Calculated properties

AgY5Te4 in I4/m, temperature: 300 by Boltzmann equation in r2SCAN+rVV10 (remark: without scattering by electrons; metallic, and in good metals electrons carry most of the heat; the lattice part leaves out scattering by electrons, so may be too high) => mean lattice thermal conductivity at 300 K by the Boltzmann equation in r2SCAN 14.48 W/(m K), lattice thermal conductivity in its worst direction at 300 K by the Boltzmann equation in r2SCAN 12.96 W/(m K), ratio of the best direction's lattice thermal conductivity to the worst's at 300 K by the Boltzmann equation in r2SCAN 1.35
Al4GaSb5 in I-4, temperature: 300 by Boltzmann equation in r2SCAN => mean lattice thermal conductivity at 300 K by the Boltzmann equation in r2SCAN 40.27 W/(m K), lattice thermal conductivity in r2SCAN at 300 K in the worst direction 39.27 W/(m K), ratio of the lattice thermal conductivity in r2SCAN at 300 K in the best direction to that in the worst 1.04, mean width of the phonons, as a share of their frequency, in r2SCAN at 300 K 0.3 %, share of the lattice thermal conductivity that is tunnelling between modes at 300 K by the Boltzmann equation in r2SCAN 0.21 %